Calculated properties

With PBEsol, we obtain for a sheet of BiSbTe3 (+2.4% biaxial strain in its plane) a theoretical energy band gap of 0.52 eV.
Calculations on AlB2 (space group P6/mmm) (+0.75% biaxial strain in the (10-10) plane) with rSCAN yield a cell volume per atom of 8.5 Å³ per atom.
Calculations on LuScTa2O8 (space group P2) with PBE (remark: doubtful) yield an average electron effective mass of 1.96 m_e.
Measurements on MnB (Pnma) at ambient pressure find a band gap of 0 eV (a metal, no gap). With LDA, we obtain for FeB-type MnB (space group Pnma) (at 4.5 GPa) a theoretical energy band gap of 0.00 eV.